Task: estimate the DFT-r2SCAN result for m-phase ZrO$_{2}$ with P21/c symmetry (clamped to the polar phase's (001) plane at +3% biaxial strain, in its own lowest orientation) (remark: not checked against measurements).
Answer: orientationally averaged static dielectric constant, clamped cell 20.5, clamped out-of-plane static permittivity, with the long and twofold axes both in the film plane 22.6, average ion-clamped dielectric constant ε$_{∞}$ 4.84, lowest principal clamped static permittivity ε^S 17.3, intermediate principal static dielectric constant at constant strain 21.5 and largest principal static relative permittivity ε^S 22.7

Q: What does r2SCAN+rVV10 give for atomic S adsorbed on bare C54-TiSi2(001) (coverage 0.64 per nm²) (remark: the thin slab distorts; the surface is metastable, as it has a lower form)?
A: The Q$_{Bader}$(adsorbate), net is -1.39 e, the ΔWF on adsorption is 0.03 eV and the adsorbate spin magnetic moment from Hirshfeld partitioning (absolute value) is 0.00 μ_B.